r2SCAN+rVV10 run on amorphous phase of ZrSiO4, one Ar atom, at one cell's bottleneck, in a ring of 3 Zr, 3 Si and 6 O atoms, centred 0.77 Å from the nearest atom of the undisturbed glass, closest contact Ar to O 2.54 Å, at the transition state (remark: a learned potential made the glass; bonds of the glass change) finished: highest harmonic normal-mode frequency of the gas species with the glass network fixed = 280 cm⁻¹, 2nd highest guest harmonic frequency in the frozen-host approximation = 220 cm⁻¹
r2SCAN+rVV10 run on amorphous phase of HfAl2O5, one Ne atom, at one cell's bottleneck, in a ring of 4 Al, 1 Hf and 5 O atoms, centred 1.87 Å from the nearest atom of the undisturbed glass, closest contact Ne to O 2.19 Å, at the transition state (remark: a learned potential made the glass; the top is approximate, as no saddle converged) finished: highest harmonic normal-mode frequency of the gas species with the glass network fixed = 440 cm⁻¹, 2nd highest guest harmonic frequency in the frozen-host approximation = 290 cm⁻¹
r2SCAN+rVV10 run on amorphous phase of Na2Si2O5, one triplet O2 molecule, at one cell's bottleneck, in a ring of 2 Na, 5 Si and 7 O atoms, centred 2.02 Å from the nearest atom of the undisturbed glass, closest contact O to O 2.37 Å, at the transition state (remark: a learned potential made the glass; bonds of the glass change; the search can miss sites where the gas takes an electron or reacts; a lower path may be missing) finished: highest harmonic normal-mode frequency of the gas species with the glass network fixed = 1500 cm⁻¹, 2nd highest guest harmonic frequency in the frozen-host approximation = 340 cm⁻¹, 3rd highest harmonic vibrational wavenumber of the guest in the rigid glass = 310 cm⁻¹, harmonic vibrational frequency of the guest's 4th highest mode with the glass atoms frozen = 220 cm⁻¹, harmonic vibrational frequency of the guest's 5th highest mode with the glass atoms frozen = 200 cm⁻¹
r2SCAN+rVV10 run on amorphous phase of GeS2, one triplet O2 molecule, at rest in the lowest-energy site of one cell, centered 2.77 Å from the nearest atom of the pristine glass, shortest contact O–S 3.29 Å (remark: a learned potential made the glass; the search can miss sites where the gas takes an electron or reacts) finished: highest harmonic normal-mode frequency of the gas species with the glass network fixed = 1600 cm⁻¹, 2nd highest guest harmonic frequency in the frozen-host approximation = 110 cm⁻¹, 3rd highest harmonic vibrational wavenumber of the guest in the rigid glass = 90 cm⁻¹, harmonic vibrational frequency of the guest's 4th highest mode with the glass atoms frozen = 70 cm⁻¹, harmonic vibrational frequency of the guest's 5th highest mode with the glass atoms frozen = 60 cm⁻¹, harmonic vibrational frequency of the guest's 6th highest mode with the glass atoms frozen = 30 cm⁻¹
r2SCAN+rVV10 run on amorphous phase of La2Si2O7, one He atom, at one cell's bottleneck, in a ring of 2 La, 2 Si and 4 O atoms, centred 1.91 Å from the nearest atom of the undisturbed glass, closest contact He to O 2.24 Å, at the transition state (remark: a learned potential made the glass) finished: highest harmonic normal-mode frequency of the gas species with the glass network fixed = 650 cm⁻¹, 2nd highest guest harmonic frequency in the frozen-host approximation = 460 cm⁻¹
r2SCAN+rVV10 run on amorphous phase of Ga2O3, one triplet O2 molecule, static geometry at the minimum-energy site of one simulation cell, centre 2.13 Å from the closest atom of the guest-free glass, closest contact O···O = 2.50 Å (remark: a learned potential made the glass; bonds of the glass change; the search can miss sites where the gas takes an electron or reacts) finished: highest harmonic normal-mode frequency of the gas species with the glass network fixed = 1590 cm⁻¹, 2nd highest guest harmonic frequency in the frozen-host approximation = 260 cm⁻¹, 3rd highest harmonic vibrational wavenumber of the guest in the rigid glass = 210 cm⁻¹, harmonic vibrational frequency of the guest's 4th highest mode with the glass atoms frozen = 190 cm⁻¹, harmonic vibrational frequency of the guest's 5th highest mode with the glass atoms frozen = 150 cm⁻¹, harmonic vibrational frequency of the guest's 6th highest mode with the glass atoms frozen = 120 cm⁻¹
r2SCAN+rVV10 run on amorphous phase of WO3, one Ar atom, at the transition state in the bottleneck of one simulation cell, centered 3.4 Å from the nearest atom of the unperturbed glass, shortest contact Ar···O 3.40 Å (remark: a learned potential made the glass; its cells are open ones, with large voids; one of the path's saddles is unconfirmed, so the barrier may be too low) finished: highest harmonic normal-mode frequency of the gas species with the glass network fixed = 30 cm⁻¹
r2SCAN+rVV10 run on amorphous MgSiO3, one N2 molecule, at one cell's bottleneck, in a ring of 3 Mg, 3 Si and 6 O atoms, centred 1.32 Å from the nearest atom of the undisturbed glass, closest contact N to Mg 2.33 Å, at the transition state (remark: a learned potential made the glass; bonds of the glass change; a lower path may be missing; the top is approximate, as no saddle converged) finished: highest harmonic normal-mode frequency of the gas species with the glass network fixed = 2420 cm⁻¹, 2nd highest guest harmonic frequency in the frozen-host approximation = 330 cm⁻¹, 3rd highest harmonic vibrational wavenumber of the guest in the rigid glass = 280 cm⁻¹, harmonic vibrational frequency of the guest's 4th highest mode with the glass atoms frozen = 230 cm⁻¹, harmonic vibrational frequency of the guest's 5th highest mode with the glass atoms frozen = 160 cm⁻¹
r2SCAN+rVV10 run on amorphous phase of Al3O3N, one N2 molecule, at one cell's bottleneck, in a ring of 5 Al, 1 N and 4 O atoms, centred 1.27 Å from the nearest atom of the undisturbed glass, closest contact N to Al 2.04 Å, at the transition state (remark: a learned potential made the glass; bonds of the glass change; for the intact gas, which may also react with the glass; the gas is partly an ion, which semilocal DFT favours; one of the path's saddles is unconfirmed, so the barrier may be too low; a lower path may be missing) finished: highest harmonic normal-mode frequency of the gas species with the glass network fixed = 2190 cm⁻¹, 2nd highest guest harmonic frequency in the frozen-host approximation = 500 cm⁻¹, 3rd highest harmonic vibrational wavenumber of the guest in the rigid glass = 420 cm⁻¹, harmonic vibrational frequency of the guest's 4th highest mode with the glass atoms frozen = 370 cm⁻¹, harmonic vibrational frequency of the guest's 5th highest mode with the glass atoms frozen = 320 cm⁻¹
r2SCAN+rVV10 run on amorphous GeSe2, one CO molecule, at one cell's bottleneck, centred 2.44 Å from the nearest atom of the undisturbed glass, closest contact C to Se 2.56 Å, at the transition state (remark: a learned potential made the glass; a lower path may be missing) finished: highest harmonic normal-mode frequency of the gas species with the glass network fixed = 2030 cm⁻¹, 2nd highest guest harmonic frequency in the frozen-host approximation = 330 cm⁻¹, 3rd highest harmonic vibrational wavenumber of the guest in the rigid glass = 200 cm⁻¹, harmonic vibrational frequency of the guest's 4th highest mode with the glass atoms frozen = 190 cm⁻¹, harmonic vibrational frequency of the guest's 5th highest mode with the glass atoms frozen = 160 cm⁻¹
r2SCAN+rVV10 run on amorphous SiO_x (x = 1.5) in a supercell of composition Si44O66, one NH3 molecule, at one cell's bottleneck, in a ring of 10 Si and 4 O atoms, centred 1.7 Å from the nearest atom of the undisturbed glass, closest contact H to O 1.98 Å, at the transition state (remark: the glass is a bond-switching model; for the intact gas, which may also react with the glass; a lower path may be missing) finished: highest harmonic normal-mode frequency of the gas species with the glass network fixed = 3500 cm⁻¹, 2nd highest guest harmonic frequency in the frozen-host approximation = 3440 cm⁻¹, 3rd highest harmonic vibrational wavenumber of the guest in the rigid glass = 3350 cm⁻¹, harmonic vibrational frequency of the guest's 4th highest mode with the glass atoms frozen = 1630 cm⁻¹, harmonic vibrational frequency of the guest's 5th highest mode with the glass atoms frozen = 1600 cm⁻¹, harmonic vibrational frequency of the guest's 6th highest mode with the glass atoms frozen = 1310 cm⁻¹
r2SCAN+rVV10 run on amorphous phase of LaAlO3, one Ne atom, at one cell's bottleneck, in a ring of 2 Al, 2 La and 4 O atoms, centred 1.15 Å from the nearest atom of the undisturbed glass, closest contact Ne to O 2.33 Å, at the transition state (remark: a learned potential made the glass; bonds of the glass change; the top is approximate, as no saddle converged) finished: highest harmonic normal-mode frequency of the gas species with the glass network fixed = 370 cm⁻¹, 2nd highest guest harmonic frequency in the frozen-host approximation = 260 cm⁻¹
r2SCAN+rVV10 run on amorphous phase of Al2O3, one triplet O2 molecule, at the transition state in the bottleneck of one simulation cell, centered 1.63 Å from the nearest atom of the unperturbed glass, shortest contact O···Al 1.92 Å (remark: a learned potential made the glass; bonds of the glass change; the search can miss sites where the gas takes an electron or reacts; for the intact gas, which may also react with the glass; the gas reacts beyond the saddle; the gas is partly an ion, which semilocal DFT favours; some of the gas's spin passes to the glass; a lower path may be missing) finished: highest harmonic normal-mode frequency of the gas species with the glass network fixed = 1110 cm⁻¹, 2nd highest guest harmonic frequency in the frozen-host approximation = 450 cm⁻¹, 3rd highest harmonic vibrational wavenumber of the guest in the rigid glass = 390 cm⁻¹, harmonic vibrational frequency of the guest's 4th highest mode with the glass atoms frozen = 310 cm⁻¹, harmonic vibrational frequency of the guest's 5th highest mode with the glass atoms frozen = 220 cm⁻¹
r2SCAN+rVV10 run on amorphous phase of CaMgSi2O6, one triplet O2 molecule, static geometry at the minimum-energy site of one simulation cell, centre 2.45 Å from the closest atom of the guest-free glass, closest contact O···O = 2.63 Å (remark: a learned potential made the glass; the search can miss sites where the gas takes an electron or reacts) finished: highest harmonic normal-mode frequency of the gas species with the glass network fixed = 1570 cm⁻¹, 2nd highest guest harmonic frequency in the frozen-host approximation = 240 cm⁻¹, 3rd highest harmonic vibrational wavenumber of the guest in the rigid glass = 210 cm⁻¹, harmonic vibrational frequency of the guest's 4th highest mode with the glass atoms frozen = 130 cm⁻¹, harmonic vibrational frequency of the guest's 5th highest mode with the glass atoms frozen = 110 cm⁻¹, harmonic vibrational frequency of the guest's 6th highest mode with the glass atoms frozen = 90 cm⁻¹
r2SCAN+rVV10 run on amorphous phase of GeO2, one Ar atom, at rest in the lowest-energy site of one cell, centered 3.25 Å from the nearest atom of the pristine glass, shortest contact Ar–O 3.29 Å (remark: a learned potential made the glass) finished: highest harmonic normal-mode frequency of the gas species with the glass network fixed = 60 cm⁻¹, 2nd highest guest harmonic frequency in the frozen-host approximation = 60 cm⁻¹, 3rd highest harmonic vibrational wavenumber of the guest in the rigid glass = 40 cm⁻¹
r2SCAN+rVV10 run on amorphous SiO2 (low density), one NO molecule, at rest in the lowest-energy site of one cell, centered 3.11 Å from the nearest atom of the pristine glass, shortest contact N–O 2.94 Å (remark: the glass is a bond-switching model; the search can miss sites where the gas takes an electron or reacts) finished: highest harmonic normal-mode frequency of the gas species with the glass network fixed = 1990 cm⁻¹, 2nd highest guest harmonic frequency in the frozen-host approximation = 110 cm⁻¹, 3rd highest harmonic vibrational wavenumber of the guest in the rigid glass = 100 cm⁻¹, harmonic vibrational frequency of the guest's 4th highest mode with the glass atoms frozen = 70 cm⁻¹, harmonic vibrational frequency of the guest's 5th highest mode with the glass atoms frozen = 50 cm⁻¹